| crystal | symmetry | case | functional | remark | result |
|---|---|---|---|---|---|
| C | Fd-3m | N on C's site, neutral, 1 unpaired electron | r2SCAN + T-matrix | not checked against measurements; leaves out scattering by the defect's spin or reorientation | frequency of the lowest phonon-scattering resonance, sharp or broad, determined from scattering phase shifts 26 THz |
| low-density a-InGaZnO4 (ρ = 5.24 g/cm³) | - | Zn atom (neighbours O at 1.91, 1.95 and 2.13 Å; H at 1.68 Å; nearest metal Zn at 2.85 Å; 1.68 Å from the defect) at an O vacancy holding one H (charge 0; as H on metal; the missing O was bonded to 1 In and 2 Zn; nearest metals Zn at 1.6 Å, Zn at 2.0 Å, In at 2.1 Å, Zn at 3.8 Å and In at 4.0 Å) | HSE06 on r2SCAN geometries | a learned potential made the glass; it may ionize in a larger cell; this form is never the stable one in HSE06 | s contribution to the local spin moment in the PAW sphere 0.019 electrons; p-orbital spin population in the atom's PAW sphere 0.019 electrons; local d spin magnetization in the PAW sphere 0.004 electrons |
| AlEt3 adsorbed on fluorinated β-Ga2O3(010), with 2.9 terminal F and 8.7 bridging F per nm² | - | coverage 0.73 per nm², reacted: split into AlC2H5 (on F) and 2 × C2H5 (on Ga), 2 Al-C bonds opened | ωB97M-V//r2SCAN+rVV10 | not checked against measurements; counts from the monomer, though the vapour can be largely dimers; the surface is metastable, as it has a lower form; other products may be lower | energy of reactive adsorption from the gas phase, negative for exothermic adsorption -4.23 eV |
| pre-reaction complex of the gas-phase protolysis AlH(CH3)2 + (CH3)3CNH2 → Al((CH3)3CNH)(CH3)2 + H2 | - | singlet | ωB97X-D3(BJ) | - | H–H distance (bond formed in the reaction) 3.42 Å; Mayer bond index for the H-H bond formed by the reaction 0.00 |
| MgF2(110) | - | ligand transfer F* + SiCl(CH3)3 → Cl* + SiF(CH3)3, which hands Cl to a top Mg atom (originally bonded to 5 F), 1.58 nm² cell | r2SCAN+rVV10 | not checked against measurements; the ligand ends on another atom | ΔE_rxn (separated reactants → separated products) -0.05 eV; energy of the desorbed gaseous product relative to its adsorbed state 0.65 eV |
| hexagonal GaN | - | Be substituting for Ga adjacent to Zn substituting for Ga, in its lowest form at each charge | HSE | the pair may not be bound; not checked against measurements | (−1/−2) charge transition level above the VBM 1.09 eV; rate of change with pressure of E_T − E_V for the (-1/-2) level -1 meV/GPa; pressure coefficient of the (-1/-2) transition level relative to the conduction band, as depth below the CBM 39 meV/GPa |
| WC | P-6m2 | dissolved Be, rich limits set by the pure elements or spontaneous vacancies, ignoring other compounds | RPBE on r2SCAN geometries | the same calculation in r2SCAN missed its lab check | equilibrium activation energy for diffusion by the C vacancy mechanism, relative to its most stable site (W-rich limit) 6.92 eV; Q (V_C mechanism, equilibrium, C-rich, from the most stable site) 7.73 eV |
| β-phase Si3N4 (0001) surface with areal densities of 6.0 NH2/nm² and 6.0 NH/nm² | - | band of the rock of NH2 bonded to Si (the lower in wavenumber of 2 such; one mode per cell) at the reacting site after the step N-MoF5* + N2H4 → N-MoF4(NHNH2)* + HF (earlier: MoF6 binds at N-H and loses F as HF; one surface proton had also moved), 1.5 nm² cell | GGA-PBEsol | not checked against measurements; the product may have lower forms; rough, from few k-points | sum of the two in-plane components of the infrared intensity per cell 380 km/mol |
| HfF4(100) with one added HfF4 unit | - | reaction Hf(OCH3)* + F* + Si(CH3)3(OCH3)(g) → Hf(OCH3)2* + SiF(CH3)3(g) at the added Hf atom (originally bonded to 6 F), 1.52 nm² cell | RPBE//r2SCAN+rVV10 | not checked against measurements | reaction energy for uptake of the ligand -0.14 eV |
| amorphous Ta3N5 | - | reaction Ta-N + HCl → Ta-Cl + H-N of one molecule with one Ta-N bond, at one 1.94 Å bond picked for a low product, with the attacked Ta bonded to 5 N, and the leaving N to 3 Ta at angles of 100° and 102° to the bond | rev-vdW-DF2 on r2SCAN+rVV10 geometries | the same calculation in r2SCAN+rVV10 missed its lab check on reaction energies; a learned potential made the glass; other bonds change too; the search is unsure in glasses with a metal; the molecule falls apart with no barrier; the attacked bond doesn't fully break | overall reaction energy from the free gas molecule and guest-free glass to the product (negative if downhill) -1.08 eV |
| W2C | P-31m, trigonal | vacancy-mediated Pt diffusion, on W's site, paired with a vacancy of W | PBEsol on r2SCAN geometries | not checked against measurements | E_b(solute–vacancy), with E_b > 0 for attraction 0.34 eV |
| Si(100)-(2×1) with the dangling bond of each dimer atom saturated by H | - | band of the skeletal bend at C bonded to three C and Ru (the higher in wavenumber of 2 such; 2 modes per cell) at the reacting site after the step Si-H* + Ru(EtCp)(dmpd) → Si-Ru(EtCp)* + Hdmpd (dmpd = 2,4-dimethylpentadienyl), 1.2 nm² cell | GGA-PBEsol | not checked against measurements; the product may have lower forms | integrated IR absorption intensity per cell, polarised along the surface normal 1.2 km/mol |
| otherwise clean Ge(001)-2×1 with an in-plane strain of −1.5% | - | reaction SiH2Cl* → SiH2* + Cl* (decomposition of an adsorbed fragment; the group's Cl moves to a surface Ge atom that is three or more bonds from its site, and its Si atom bonds to a surface Ge atom that is two bonds from its site) at the two atoms of one dimer (Ge-SiH2Cl and Ge-Cl), 2.48 nm² cell | r2SCAN+rVV10 | not checked against measurements; a state with two lone dangling bonds may have a lower, spin-polarized form; the reference surface relaxed to a lower form | E_rxn 0.36 eV |
| alpha-Al2O3 | - | Mo substituting for Al, net spin 1 μB at charge -2 and 0 μB at charge -3 | r²SCAN | one charge would lose its carrier to a band; such barriers missed their lab check, and real ones can be far lower | classical barrier to electron trapping by the defect in charge state -2, from configuration-coordinate curves 0.27 eV; ΔE_b for e⁻ capture (Marcus), initial charge state -2 0.27 eV |
| monoclinic ZrO2 | P21/c | Hf on Zr's site next to Si on Zr's site, charge 0, atom: O with 1 Si at 1.64 Å, 1 Zr at 2.19 Å and 1 Hf at 2.21 Å, 1.6 Å from the defect | HSE06 ΔSCF on r2SCAN geometries | such values missed their lab check | O 1s XPS chemical shift vs. the equivalent site in the defect-free crystal 1.12 eV; O 1s binding energy minus its site-averaged value in the defect-free lattice 0.87 eV |
| a single W adatom on Al(111) with Si in a quarter of its top layer | - | - | r2SCAN+rVV10 | this method missed its lab check on metal adatoms; the adatom is metastable, as it's lower once it enters or rearranges the surface; the added element's arrangement is assumed | E_b of the adatom relative to the free atom (negative = bound) -4.984 eV |
| gas-phase CH4 activation by Ru(CH2CHCHCH2)(CO)2 through oxidative addition to yield RuH(CH2CHCHCH2)(CH3)(CO)2 | - | - | PBE0-D3(BJ)//ωB97X-D3(BJ) | the same calculation in ωB97M-V missed its lab check on activation energies | ΔH_TS (298 K, singlet, step 1 of 2, vs. separated reactants) 44.3 kJ mol⁻¹ |
| Si–Ge bond oxidation in SiH(GeH3)(OH)-GeH3 (SiGe model cluster) by aqueous ClO⁻ | - | 3 further explicit waters, etchant at 1 mol/L, an alternative to the lowest path found, multistep oxidation | ωB97M-V/SMD//B3LYP-D4 | this method missed its lab check; only the oxidant's O transfer was searched, and its Cl transfer may be much faster; ωB97M-V's barriers for Ge and SiGe are far above those from measured etch rates | maximum Gibbs energy rise from the reactants or any minimum to a later transition state at 25 °C 44.5 kJ mol⁻¹ |
| gaseous WOFI3 | - | - | ωB97X-D3(BJ) | - | electric dipole moment 1.10 D |
| the transition state of the gas-phase reaction MoH2Cp2 + Si(OCH3)(OSiH3)3 → MoH(CH3O)Cp2 + SiH(OSiH3)3 | - | singlet path; second reactant: a molecular model of a methoxy group; surface modeled: silica | ωB97X-D3(BJ) | - | modulus of the imaginary frequency ω‡ 312 cm-1; length of the extra molybdenum-silicon bond connecting the two reaction partners 3.39 Å; Mo-Si MBO (additional reactant–reactant bond) 0.12; sum of Hirshfeld atomic charges Σq over the fragment from reactant 1 0.48 e |
| amorphous indium gallium oxide with an atomic In:Ga ratio of 2:1 | - | O atom (bonded to 2 In and 2 Ga; 3.29 Å from the defect) at an O vacancy (charge 0; the missing O was bonded to 3 In; nearest metals In at 1.7 Å, In at 2.0 Å, In at 2.2 Å, In at 3.2 Å and In at 3.3 Å) | LAK on r2SCAN geometries | such values missed their lab check; a learned potential made the glass; the sign means little, as η is near 1 | ¹⁷O C_Q -3.92 MHz |
| an O vacancy with 2 N in place of 2 O beside it near the interface of amorphous Al2O3 on amorphous SiO2 | - | 1.2 Å into the amorphous Al2O3 from interface 1 | TASK | one site in one model; includes a wider rearrangement of the stack; an unsure charge correction; the same calculation in HSE06 missed its lab check | E_t − E_v (0/-1), a-Al2O3 3.59 eV; E_t − E_v (-1/-2), a-Al2O3 4.09 eV; E_t − E_v (-2/-4), a-Al2O3 4.24 eV |
| second transition state in the aqueous cleavage of the Si-N bond of SiH(OH)2-NHSiH3 (a cluster model of silicon nitride) by F⁻ with NH4⁺ | - | 3 further explicit waters, etchant at 1 mol/L, its parts already together, associative path; at this point: H transfer | ωB97M-V/SMD//B3LYP-D4 | - | Si(central)–N(leaving) Wiberg index 0.49; intrinsic atomic orbital (IAO) charge on the Si center 1.63 e; leaving-nitrogen IAO charge -1.06 e |
| zinc-blende GaAs | F-43m | As on Ga's site next to B on Ga's site, charge +1, spin 1/2, about Cs symmetry, nucleus: As with 4 As at 2.49 to 2.65 Å, part of the defect, 2.65 Å from the atom with the most spin | r2SCAN on HSE06 geometries | - | eQV_zz/h at the ⁷⁵As nucleus -18.0 MHz; Voronoi atomic spin population ρ 0.061 electrons |
| gas-phase dissociation ScH(iPr)2⁺ → Sc(iPr)2⁺ (rearranged) + H | - | - | ωB97M-V//ωB97X-D3(BJ) | not checked against measurements | dissociation energy at 0 K 1.04 eV |
| a-La2Si2O7 | - | reaction La-O + HCl → La-Cl + H-O of one molecule with one La-O bond, at one 2.64 Å bond picked as typical, with the attacked La bonded to 8 O, and the leaving O to 1 Si and 3 La at angles of 94°, 98° and 113° to the bond | r2SCAN+rVV10 | a learned potential made the glass | theoretical Γ-point band gap of the cell before the molecule is introduced 4.90 eV |
| amorphous In-Ga-Zn oxide (In:Ga:Zn = 2:1:3) | - | O atom (neighbours Ga at 1.88 Å (which has 4 O), In at 2.18 Å (5 O), In at 2.25 Å (4 O), In at 2.34 Å (5 O); 2.6 Å from the defect) at an O vacancy (charge 0; the missing O was bonded to 3 In; nearest metals In at 1.9 Å, In at 2.0 Å, In at 2.6 Å, Ga at 2.7 Å and Ga at 3.2 Å), 1 eV broadening, energy scale calibrated to ZnO's measured peak | LAK with a full core hole on r2SCAN geometries | not checked against measurements; a learned potential made the glass | absolute height of the 1st of 4 peaks in the oxygen K-edge absorption spectrum 0.87 Mb; O K-edge XANES peak height (absolute cross section, 2nd of 4 peaks) 0.80 Mb; maximum cross-section of the 3rd of 4 peaks in the O K-edge absorption spectrum 0.61 Mb; cross section at the 4th of 4 maxima in the O K-edge XANES 0.37 Mb |
| amorphous multicomponent oxide with In, Ga and Zn cations in a mole ratio of 1:4:1 | - | O atom (bonded to 1 In, 2 Ga and 1 Zn; 3.02 Å from the defect) at interstitial H (charge -1; as a hydroxyl; nearest metals Ga at 2.3 Å, Ga at 2.5 Å, Ga at 2.5 Å, Ga at 2.6 Å and Ga at 2.7 Å) | HSE06 on r2SCAN geometries | such values missed their lab check; a learned potential made the glass; it may ionize in a larger cell; metals trap two of the electrons, and in HSE06 such forms are almost never as stable as charge +1 | ¹⁷O C_Q 1.53 MHz |
| CC(O)CHC(O)O adsorbed on the Rh (100) facet | - | - | rev-vdW-DF2 | this method missed its lab check | ΔE_f (vs. CH4(g), H2O(g), H2(g)) 5.14 eV |
| amorphous gallium zinc oxide with an atomic Ga:Zn ratio of 5:1 | - | O atom (bonded to 2 Ga and 1 Zn at 1.82 to 1.97 Å) (the lower in coupling of 2 such), defect-free, quenched sample 4 | r²SCAN | such values missed their lab check; a learned potential made the glass | ¹⁷O C_Q 5.21 MHz; η (EFG) 0.52 |
| Ni at the interface of a Σ13 (431)[-111] symmetric tilt bicrystal of fcc Cu | - | substituting for Cu, 3.07 solute atoms per nm² | r²SCAN | the solute's site lies off the boundary plane | shortest Ni-Cu contact 2.41 Å; Bader charge of the Ni solute -0.09 e; solute-induced expansion normal to the boundary (relative to the clean boundary) -0.03 Å |
| aqueous conversion of [Ru(C2H7NO)(OH)(H2O)4]⁺ (octahedral, singlet, ligand bound by 1 amine N, protonated at alcohol O) to [Ru(C2H7NO)(OH)(H2O)3]⁺ (octahedral, singlet, ligand bound by 1 alcohol OH and 1 amine N, protonated at coordinated alcohol O) | - | balanced by liquid water; ligand, in any protonation state: ethanolamine | LC-ωPBE-D3(BJ)/SMD//B3LYP-D4 with no outer waters | not checked against measurements | standard Gibbs energy change at 25 °C -6.3 kJ mol⁻¹ |